EuSi2 (europium disilicide) (space group I4/mmm) was studied in r²SCAN, where its DOS within ~0.2 eV of E_F equals 1.385 states/eV per atom, its mean carrier speed at the Fermi energy equals 2.019 10⁵ m/s, its spin polarisation near the Fermi level equals 72.67 % and its maximum local spin moment equals 6.683 Bohr magnetons.